Q: What does ωB97M-V//ωB97X-D3(BJ) give for gaseous S2 (name: disulfur)?
A: The S 3p character of the added electron's orbital in the geometry-optimised anion is 98 % and the excess-electron orbital RMS radius (optimised anion) is 1.8 Å.

Task: estimate the r2SCAN+rVV10 result for the reaction B-N + H2 → B-H + H-N of one molecule with one B-N bond in sp²-bonded amorphous BN (single reaction site chosen for low ETS and low E_product, 1.51 Å bond, first shell of attacked B: 3 N, of leaving N: 3 B, θ at N = 105° and 135° relative to the bond) (remark: the glass is a bond-switching model; the highest of 3 saddles).
Answer: ZPE correction to the barrier measured from the separated reactants (free gas and empty glass) 0.12 eV

Q: What does harmonic transition-state theory on RPBE//rev-vdW-DF2 give for the H-transfer step from adsorbed N$_2$H$_4$ to the Mo(111) surface, N$_2$H$_4$* → NH$_2$NH* + H*?
A: The log10 of the forward rate coefficient in s⁻¹ at 200 °C is 8.4, the log10 of the forward rate coefficient in s⁻¹ at 300 °C is 9.2, the log10 of the forward rate coefficient in s⁻¹ at 400 °C is 9.7, the log10 of the reverse rate constant in s⁻¹ at 300 °C, per site at unit coverages is -1.3 and the log10 of the reaction probability per incident gas molecule at 300 °C is -2.1.

Q: What does rev-vdW-DF2 give for CH3N(CH3)CH2CH2NCH2 on Ni/Si-terminated NiSi(111) (remark: this method missed its lab check on binding energies)?
A: The harmonic free energy of adsorption at 10 Pa and 200 °C is -1.13 eV, the harmonic free energy of adsorption at 10 Pa and 300 °C is -0.80 eV and the harmonic free energy of adsorption at 10 Pa and 400 °C is -0.47 eV.

Q: What does PBE0-D3(BJ) give for the gas-phase reaction SnH3(OiPr) → SnH2(OiPr) + H?
A: The Sn-L bond length in the reactant (L = leaving ligand, bound through H) is 1.712 Å, the total bond order to the leaving ligand (Wiberg-Mayer analysis) is 0.92, the reciprocal of the compliance constant of the bond that breaks is 217 N/m, the Σq_Bader over the atoms of the leaving ligand, reactant state is -0.35 e and the De (frozen fragment geometries) is 317 kJ/mol.

Task: estimate the r2SCAN meta-GGA result for an O atom (bonded to 1 In and 3 Zn; 2.94 Å from the defect) at an O vacancy holding two H (charge 0; as two H on metals; the missing O was bonded to 2 In, 1 Ga and 1 Zn; nearest metals Zn at 2.0 Å, Ga at 2.4 Å, In at 2.5 Å, In at 2.5 Å and Ga at 3.3 Å) in low-density amorphous InGaZnO4 (4.75 g/cm³) (remark: not checked against measurements; a learned potential made the glass; with the core hole its sign may differ).
Answer: initial-state O 1s core-level binding energy shift relative to the O average in the defect-free film -0.25 eV and change in the atom's initial-state O 1s binding energy on introducing the defect -0.01 eV

Q: What does r2SCAN meta-GGA give for an O atom (bonded to 3 In; 3.72 Å from the defect) at an O vacancy holding two H (charge 0; as two H on metals; the missing O was bonded to 2 In and 1 Zn; nearest metals In at 2.0 Å, Zn at 2.3 Å, In at 2.4 Å, Ga at 2.8 Å and Ga at 3.4 Å) in amorphous In-Ga-Zn oxide (In:Ga:Zn = 3:2:1) (remark: not checked against measurements; a learned potential made the glass; with the core hole its sign may differ)?
A: The initial-state O 1s core-level binding energy shift relative to the O average in the defect-free film is -0.28 eV and the change in the atom's initial-state O 1s binding energy on introducing the defect is 0.32 eV.

Q: What does ωB97M-V give for the gas-phase reaction Zr(OMe)3(OiPr) → ZrH(OMe)3 + Me2CO (remark: not checked against measurements; the saddle lies below the separated products)?
A: The enthalpy of activation at 298 K (one step) is 178.3 kJ/mol, the ΔG‡ (298 K, 1 bar), one step is 184 kJ/mol, the ΔG‡ (500 K, 1 bar), one step is 185 kJ/mol, the ΔG‡ (700 K, 1 bar), one step is 186 kJ/mol and the Δ‡S (one step, 298 K, 1 bar) is -19 J/(mol K).

Task: estimate the r2SCAN+rVV10 result for the reaction SiH2Cl* → SiH2* + Cl* (decomposition of an adsorbed fragment; the group's Cl moves to a surface Ge atom that is three or more bonds from its site, and its Si atom bonds to a surface Ge atom that is two bonds from its site) at the two atoms of one dimer (Ge-SiH2Cl and Ge-Cl) on (001)-(2×1) surface of Ge, clean away from the reaction site (2.56 nm² surface cell) (remark: a state with two lone dangling bonds may have a lower, spin-polarized form; other bonds change too).
Answer: bond distance of the new Cl-Ge bond in the product state 2.20 Å and bond distance of the new Si-Ge bond in the product state 2.45 Å

Q: What does LAK on r2SCAN geometries give for an O atom (bonded to 2 In and 1 Ga; to 3 In and 1 Ga without the defect; 3.64 Å from the defect) at interstitial H (charge -1; as a hydroxyl; nearest metals In at 2.3 Å, Zn at 2.4 Å, In at 2.5 Å, Zn at 2.5 Å and In at 2.7 Å) in amorphous oxide with a metal composition of In:Ga:Zn = 4:1:1 (remark: such values missed their lab check; a learned potential made the glass; it may ionize in a larger cell; metals trap two of the electrons, and in HSE06 such forms are almost never as stable as charge +1)?
A: The ¹⁷O NMR quadrupolar coupling parameter C_Q is 4.46 MHz.

Task: estimate the r2SCAN + T-matrix result for a substitutional Tl impurity in Si (defect charge of -1) (remark: not checked against measurements).
Answer: frequency of resonant phonon scattering 1.8 THz

Q: What does harmonic transition-state theory on optB88-vdW//rev-vdW-DF2 give for Ta(HCl)(NH2)Cl3* → Ta(NH2)Cl3* + HCl* on the N-terminated ε-TaN(10-11) surface (remark: the same calculation in rev-vdW-DF2 missed its lab check on barriers; freeing the products takes more than this barrier; no saddle, and the path may rise further; a reactant or product has no intact minimum)?
A: The log10 of the forward rate coefficient in s⁻¹ at 200 °C is 12.3, the log10 of the forward rate coefficient in s⁻¹ at 300 °C is 12.3 and the log10 of the forward rate coefficient in s⁻¹ at 400 °C is 12.3.

Task: estimate the harmonic transition-state theory on rev-vdW-DF2 result for the reaction SiHF3* → SiHF2* + F* on Si-terminated PtSi(011) (axes b < a < c) (remark: this method missed its lab check on barriers).
Answer: log10 of the forward rate coefficient in s⁻¹ at 200 °C 3.4, log10 of the forward rate coefficient in s⁻¹ at 300 °C 4.8, log10 of the forward rate coefficient in s⁻¹ at 400 °C 5.8, log10 of the reverse rate constant in s⁻¹ at 300 °C, per site at unit coverages -3.0 and log10 of the reaction probability per incident gas molecule at 300 °C -8.7

Task: estimate the r2SCAN ΔSCF on r2SCAN+rVV10 geometries result for a Cl atom (in Cl3Zr; bonded to Zr; accepting an H bond from O; Cl-Zr 2.46 Å) of the adsorbed product of the step O-H* + ZrCl4 → O-ZrCl3* + HCl on hydroxyl-terminated α-Al2O3(0001) at a bridging OH coverage of 15.3 nm⁻² (areal coverage of 0.73 per square nanometer) (remark: its lab check passed, but had no case like this; the product may have lower forms).
Answer: Cl 2p3/2 BE (vs. E_vac of the adsorbate-free surface, one-point calibration to experiment) 202.39 eV

Task: estimate the rev-vdW-DF2//r2SCAN+rVV10 result for the reaction O-H* + Ru(tmm)(CO)3 → O-Ru(CO)3(tmm·H)* (Ru(tmm)(CO)3 = tricarbonyl(trimethylenemethane)ruthenium) on disordered RuO2 layer on Ru(0001), with 3.8 OH per nm² (a model of ruthenium's native oxide) (1.57 nm² supercell) (remark: r2SCAN+rVV10 missed its lab check on barriers; a lower path may exist; its electronic state is in doubt; one patch of a glass that a learned potential made).
Answer: ETS relative to the separated reactants 0.11 eV

Task: estimate the ωB97M-V/SMD//B3LYP-D4 result for Si(OSiH3)(OH)2-Cl + OH⁻ (aqueous Si–Cl cleavage, cluster model of residual Cl in SiO2) (3 additional explicit water molecules, 1 M etchant, direct pathway without adduct formation) (remark: this method missed its lab check).
Answer: gas-phase electronic contribution to ΔG‡ at 25 °C 49.6 kJ/mol, implicit solvation term in ΔG‡ (25 °C) -11.0 kJ/mol, ΔZPE‡ at 25 °C 1.5 kJ/mol, thermal enthalpy contribution to ΔG‡ at 25 °C -2.7 kJ/mol and entropic component of the activation free energy (−TΔS, 25 °C) 7.9 kJ/mol

Q: What does DFT (PBEsol) give for AlSb?
A: The isotropic on-site force constant of Al is 7.9 eV/Å².

Q: What does r2SCAN+rVV10 give for an F atom (bonded to Hf, and to Hf of the surface; one of 2 alike) of intact adsorbed HfF4 on hydroxylated monoclinic HfO2(-111), with 2.3 terminal OH and 2.3 bridging OH per nm² (coverage 0.76 per nm²)?
A: The length of the F–Hf bond is 2.07 Å, the d(F–Hf_surf) is 2.13 Å and the height above the topmost non-hydrogen atom of the adsorbate-free surface is 0.4 Å.

Task: estimate the scalar-relativistic PBE0 result for a pair of neutral Ru and Ba atoms in vacuum (lowest-lying state found, measured from the free-atom dissociation limit) (remark: not checked against measurements).
Answer: interaction energy ΔE_int at 0.8 Å 665.6 eV, interaction energy ΔE_int at 0.9 Å 421.4 eV, interaction energy ΔE_int at 1 Å 264.9 eV, interaction energy ΔE_int at 1.1 Å 165.1 eV, interaction energy ΔE_int at 1.2 Å 102.1 eV and interaction energy ΔE_int at 1.3 Å 62.63 eV

Task: estimate the B2GP-PLYP-D3(BJ)//ωB97X-D3(BJ) result for H⁺ ejection from gaseous SiH2=NH under electron impact (products: SiH2N + H⁺ + 2 e⁻) (parent molecule: silanimine) (remark: not checked against measurements).
Answer: thermodynamic threshold energy at 0 K 18.23 eV

Task: estimate the HSE06 hybrid DFT result for an O vacancy (charge +1; the missing O was bonded to 3 In and 1 Ga; nearest metals Ga at 1.7 Å, In at 1.9 Å, In at 2.4 Å, In at 3.2 Å and Ga at 3.4 Å) in amorphous InGaO_x (In/Ga = 3/1) (remark: not checked against measurements; a learned potential made the glass; it may ionize in a larger cell).
Answer: energy measured from the midpoint of the two neighbouring charge states' energies (never thermodynamically stable if positive) 1.51 eV

Task: estimate the r2SCAN meta-GGA result for Al-terminated D023 Al3Zr(101) with a flat, clean surface (cut with its top layer 0.49 Å above the next (Al) layer, termination variant 2, primitive surface cell) (remark: not checked against measurements).
Answer: electron interband reflection coefficient 0.35

Task: estimate the r2SCAN+rVV10//rev-vdW-DF2 result for the reaction Ru(Me-amd)2(CO)2* → Ru(Me-amd)(CO)2* + Me-amd* on Ru(10-15) (Me-amd: N,N'-dimethylacetamidinate) (remark: this method puts whole depositions too far uphill).
Answer: reaction energy with each species adsorbed separately -1.64 eV

Task: estimate the RPBE//rev-vdW-DF2 result for cleavage of chlorine from surface-bound MoO2Cl, with MoO2 and Cl both staying adsorbed, on Mo5Si3(110) terminated by silicon (remark: the saddle is mainly another motion than the bond's breaking).
Answer: transition-state energy relative to the adsorbed reactant 0.55 eV

Task: estimate the HSE06 hybrid DFT result for Fe on W's site beside an adatom of H in free-standing monolayer 2H-WSe2 (remark: the same atoms are lower as another defect; such sites, shapes and spins missed their lab check).
Answer: Bader charge on Fe (q = -2) 1.05 e, d_min(H–Se) in charge state -2 1.49 Å, elevation of the hydrogen atom above the sheet's outer plane of atoms with charge -2 1.14 Å and Bader charge on H (q = -2) -0.10 e

Q: What does DFT-LDA give for wurtzite AlN with Y on 33.3% of the cation sites ((0001) film at 0% biaxial strain, one quasi-random Al32Y16N48 cell) (remark: the same calculation in r2SCAN+rVV10 missed its lab check)?
A: The electronic dielectric constant in the basal plane is 5.63 and the high-frequency dielectric constant parallel to the c axis is 5.71.

Task: estimate the ωB97M-V//r2SCAN+rVV10 result for the reaction [C2H3O2]* + Mo(C6H6)2 → [C2H3O2]Mo(C6H6)* + C6H6 at a full inhibitor layer of acetic acid (bound by AcOH + NH2* → C2H3O2* + NH3; 4.3 per nm²), less one molecule per cell, on amorphous Si3N4 with surface densities of 4.3 NH2 and 4.3 NH per nm² (1.16 nm² supercell) (remark: not checked against measurements; from a constrained structure, not a true saddle; its edge-sharing tetrahedra may be unusually reactive; one patch of a glass that a learned potential made; the slab has a lower form; the true top may be higher).
Answer: barrier height measured from the adsorbed state 0.76 eV

Q: What does rev-vdW-DF2//r2SCAN+rVV10 give for the etch step (*O)3Si(OH) + HCl(g) → (*O)2SiCl(OH) + *OH (HCl breaking the Si-O back bond) on amorphous SiO2 surface with 1.4 free OH/nm² (reaction site: Si, initial bonds to O: 1.62, 1.64, 1.64 and 1.66 Å, bond broken: 1.66 Å, cell area: 1.45 nm²) (remark: r2SCAN+rVV10 missed its lab check on barriers; one patch of a glass that a learned potential made; one site of one small amorphous model; other bonds change too; the surface is metastable, as it has a lower form)?
A: The barrier height ΔE‡ above the adsorbed pre-reaction complex is 1.15 eV, the TS energy relative to isolated reactants is 0.69 eV, the reverse activation energy is 2.02 eV and the overall reaction barrier, taken as the greatest climb from any state to one after it is 1.15 eV.

Q: What does r2SCAN-D4/SMD//B3LYP-D4 with 12 explicit outer waters give for the aqueous equilibrium [WO3(OH)]⁻ + H3PO4 + H2O ⇌ [WO2(HPO4)(OH)(H2O)2]⁻ (ligand, in any protonation state: phosphate) (remark: not checked against measurements, and ωB97M-V/SMD's mean absolute error on binding constants is 1.8 log units)?
A: The logarithm of the equilibrium constant (log_10 K) at 25 °C is 4.7.

Task: estimate the RPBE//r2SCAN+rVV10 result for the removal of one surface atom as CH4(g) on 4H-SiC(0001), with one H on each top Si atom, after adsorbing 8.1 H per nm² (0.98 nm² cell) (remark: not checked against measurements; a rebuilt layer, which a real surface needn't reach; an upper bound; on the hexagonally stacked one of this polytype's two terraces).
Answer: ΔE_rem (minimum over sites found, any ligands supplied by the surface) 2.46 eV

Q: What does ωB97X-D3(BJ) give for gaseous GaCl3(AsH3)⁺ (doublet, in loosely held pieces, cation of: (arsine)trichlorogallium) (remark: DFT may falsely share the charge between the ion's pieces)?
A: The zero-point energy EZP is 0.771 eV, the lowest harmonic vibrational frequency is 32 1/cm and the max. harmonic vib. freq. is 2404 1/cm.

Task: estimate the rev-vdW-DF2 result for AlH2(N(CH3)2) adsorbed on Al-terminated θ-CuAl2(001) (remark: this method missed its lab check; some starts fell apart, so it may be short-lived).
Answer: adsorption energy E_ads (negative = bound) -2.27 eV and reaction energy to form it from solid aluminum and gaseous CH4, NH3 and H2 0.10 eV